Simulation summary

Within PBEsol, a single Co adatom on Ta(110) with Ir in a quarter of its top layer (remark: the same calculation in r2SCAN+rVV10 missed its lab check on metal adatoms; the added element's arrangement is assumed) is found to have an atomic adsorption energy with respect to the isolated atom (negative means binding) of -5.218 eV. Within HSE06, Cl on S's site in galena (PbS) (Fm-3m) (remark: a further charge may be stable; this method missed its lab check) is found to have a highest stable defect charge state of 1 e and a lowest stable charge state of 0.00 e.